AlWO4 (C2/m) / HSE06 / shortest bond length from O to its first coordination sphere 1.886 angstrom / first-shell O bond distance (max.) 2.020 angstrom